ordered Zr<sub>0.5</sub>Ti<sub>0.5</sub>TaSi in Cm by GGA-PBEsol -> ρ(300 K) 28.9 micro-ohm cm
SnHf<sub>2</sub>S<sub>3</sub>Se<sub>3</sub> in P3m1 by rVV10 -> cell volume per atom 24.5 Å³/atom
SnInAu<sub>6</sub> in Fm-3m by rev-vdW-DF2 (remark: doubtful: it includes the strain energy of another functional's geometry) -> E<sub>form</sub> 0.00 eV atom⁻¹
Mg2PbO4 in Fd-3m by r²SCAN (remark: without LO-TO splitting) -> highest Γ-point phonon frequency 652 1/cm
Fe<sub>2</sub>LaP<sub>2</sub> in I4/mmm, at 6 GPa by vdW-DF2 -> density of electronic states g(E) within roughly 0.2 eV on either side of the Fermi level 0.777 states/eV per atom
MnCo3Ni in Cm by PBEsol+DMFT -> theoretical bandgap 0.00 eV
Ag<sub>2</sub>Ti in P6/mmm by GGA-PBEsol -> frequency of the lowest Γ-point optical mode (negative values denote imaginary frequencies) 18.15 1/cm, ab-plane electron-phonon resistivity at 300 K 34.31 micro-ohm cm, phonon resistivity ρ<sub>ph</sub> parallel to c at T = 300 K 21.23 micro-ohm cm, electron-phonon coupling constant λ 0.527, electron mean free path at 300 K 3.996 nm
GdNaSe<sub>2</sub> in R-3m, -0.8% biaxial strain in the (0001) plane by HSE -> cell volume per atom 26.0 Å³/atom
Hg<sub>5</sub>CdS<sub>2</sub>Se<sub>4</sub> in P1, -1% biaxial strain in the (001) plane by GGA-PBEsol -> cell volume per atom 27.2 Å³/atom
ZnSbInS<sub>4</sub> in Imma by GGA-PBEsol (remark: without LO-TO splitting) -> highest Γ-point phonon frequency 336 1/cm
Sc<sub>2</sub>GeS in R-3m by MS-B86bl -> density of electronic states g(E) within roughly 0.2 eV on either side of the Fermi level 0.257 states/eV per atom, Fermi-surface average of v<sub>F</sub> 4.895 10⁵ m/s
Ta2Nb2CN in P3m1, -2% biaxial strain in the (0001) plane by PET-MAD-S 1.6 (machine-learned potential) -> cell volume per atom 13.4 Å³/atom
NaLaPbSeTe<sub>2</sub> in Cmcm by GGA-PBEsol -> E<sub>form</sub> -0.94 eV atom⁻¹
ordered Ba<sub>0.5</sub>Sr<sub>0.5</sub>PdGa in P-3m1 by LDA (remark: doubtful: it relaxed to a cell whose proportions differ from the given one's by over 8%) -> density of electronic states g(E) within roughly 0.2 eV on either side of the Fermi level 0.574 states/eV per atom
wurtzite gallium mononitride in P6<sub>3</sub>mc, -2.4% uniaxial strain along [1-100] by r²SCAN -> energy difference ΔE with respect to the unstrained lattice 6.312 meV atom⁻¹, longitudinal stress in uniaxial tension (+) or compression (−) -7.284 GPa
Cu<sub>2</sub>TiMg in Fm-3m by LDA -> density of electronic states g(E) within roughly 0.2 eV on either side of the Fermi level 0.547 states/eV per atom, Fermi-surface average of v<sub>F</sub> 3.957 10⁵ m/s
BeK<sub>2</sub>Rb<sub>2</sub>As<sub>2</sub> in R-3m by PET-OMAD-S (machine-learned potential) -> bulk elastic modulus 15 GPa
yttrium monoaluminate in R-3c, on the lattice of PrAlO3 by HSE -> theoretical bandgap 6.76 eV
Pd6GeSi2 in P-6 by HSE (remark: doubtful: it includes the strain energy of another functional's geometry) -> E<sub>form</sub> -0.84 eV atom⁻¹
Bi2OS2 in P4/nmm, -3% biaxial strain in the (110) plane by rVV10 (remark: without LO-TO splitting) -> highest Γ-point phonon frequency 460 1/cm
CdIn2GeSb4 in No. 121 by PET-OMat-S+D3(BJ) (machine-learned potential) -> bulk elastic modulus 43 GPa
Mo<sub>3</sub>W<sub>4</sub> in R3m by LDA -> density of electronic states g(E) within roughly 0.2 eV on either side of the Fermi level 0.518 states/eV per atom
monoclinic GaAlO<sub>3</sub> in C2/m by r²SCAN -> cell volume per atom 10.1 Å³/atom
BaRh3B2 in P6/mmm by mBEEF -> theoretical bandgap 0.00 eV